DFT results

Within r²SCAN ΔSCF on r²SCAN+rVV10 geometries, a surface Hf atom (bonded to 5 O and N; 1.3 Å below the surface's top heavy atom; one of 4 alike) of aminated monoclinic HfO2(001), with 3.8 bridging NH2 and 3.8 bridging OH per nm² (remark: its lab check passed, but had no case like this; the surface is metastable, as it has a lower form; its calibration, in a metal, may not carry over; less sure for a transition metal in a compound) is found to have a core-level Hf 4f7/2 binding energy (from the vacuum level, calibrated to one measured line) of 20.60 eV.